Calculated properties

crystal  symmetry  system  theory  remark  result
ordered W0.5Mo0.5S1.5Se0.5  Pmc21, no. 26  atomically thin sheet, 1 layer  HISS+SOC  -  calculated direct gap E_g,dir 2.123 eV
(001) Ag4Cu3 surface  C2/m, no. 12  22.6 Å film  r2SCAN  -  workfunction 4.19 eV
Mg2ScSn3  -  (100) film, about 9 Å thick ({110} on the underlying tetragonal axes), with In for the outermost Mg  PBEsol  -  average distance from each atom to its closest neighbor 3.080 angstrom; out-of-plane distance between the outermost atoms 7.854 angstrom; nearest-neighbour separation between a substitutional atom and the host film 3.205 angstrom
K2NiF4-type Ba2ZrO4  -  substitutional Si on the O site (next to 1 Zr), 1 in 20  r2SCAN  -  lattice constant a 4.216 angstrom; c 13.89 angstrom; ⟨d_NN⟩ at the dopant site 2.795 angstrom; relative change in volume per atom 4.102 %
(111) Co8N surface  Fm-3m, no. 225  8.2 Å film  HISS  doubtful: this k-mesh is coarse for a metal  workfunction 4.73 eV
BaAgCuSb2  -  (100)-oriented film, about 7 Å thick (on the ordered crystal's own axes), with Li for the outermost Cu  HSE06  -  workfunction 3.98 eV
Nb4BC7  P-6m2, no. 187  -  MS-B86bl  -  formation energy 0.52 eV/atom
CuAu3In8  P422, no. 89  -  PBEsol  -  bulk modulus 79 GPa
(11-20) NaZrS2 surface  R-3m, no. 166  3.6 Å film  PET-OMat-S (machine-learned potential)  -  γ_surf 0.59 J m⁻²
CrNi2  I4/mmm  (001) surface, 21.3 Å film  PBEsol  -  γ_surf 2.59 J m⁻²
MgSc5CuNi5  Cm  -  r²SCAN+rVV10  doubtful: it includes the strain energy of another functional's geometry  alloy formation enthalpy from the Immm parent compounds MgSc5Cu6 and MgSc5Ni6 0.940 meV/atom
(100) Nb2CuSi2 surface  Immm, no. 71  7.3 Å film  r²SCAN+SOC  -  workfunction 4.32 eV